First-principles data

Calculations on an O atom (bonded to 1 In and 2 Ga; 3.37 Å from the defect) at an O vacancy (charge 0; the missing O was bonded to 3 In and 1 Ga; nearest metals In at 1.6 Å, In at 2.2 Å, In at 2.5 Å, Ga at 2.6 Å and Zn at 3.4 Å) in amorphous InGaZnO4 of low density (4.75 g/cm³) with HSE06 on r2SCAN geometries (remark: such values missed their lab check; a learned potential made the glass) yield a ¹⁷O QCC (C_Q) of 4.03 MHz.

With r2SCAN meta-GGA, we obtain for an O atom (bonded to 3 In and 1 Zn; 3.37 Å from the defect) at an O vacancy holding one H (charge +1; as H on metal; the missing O was bonded to 4 In; nearest metals In at 2.1 Å, In at 2.2 Å, In at 2.8 Å, Zn at 3.2 Å and In at 3.2 Å) in amorphous In-Zn-O with In:Zn = 1:1 (remark: such values missed their lab check; a learned potential made the glass; includes a lasting rearrangement of the glass) a ¹⁷O QCC (C_Q) of -2.47 MHz and a η (EFG) of 0.03.

Calculations on an O atom (bonded to 3 Ga; to 4 Ga without the defect; 2.69 Å from the defect) at an O vacancy (charge +2; the missing O was bonded to 4 Ga; nearest metals Ga at 1.9 Å, Ga at 2.1 Å, Ga at 2.4 Å, Ga at 2.6 Å and Ga at 3.1 Å) in amorphous Ga$_{2}$O$_{3}$ (a-Ga$_{2}$O$_{3}$) with r2SCAN meta-GGA (remark: such values missed their lab check; a learned potential made the glass) yield a ¹⁷O QCC (C_Q) of 5.43 MHz and a η (EFG) of 0.48.

Calculations on an O atom (bonded to 2 In and 1 Ga; 2.86 Å from the defect) at an O vacancy holding one H (charge +1; as H on metal; the missing O was bonded to 3 In and 1 Ga; nearest metals Ga at 1.7 Å, In at 2.3 Å, In at 2.6 Å, In at 2.7 Å and In at 3.3 Å) in a-InGaZnO (In:Ga:Zn = 3:1:1) with LAK on r2SCAN geometries (remark: such values missed their lab check; a learned potential made the glass) yield a ¹⁷O QCC (C_Q) of 6.20 MHz.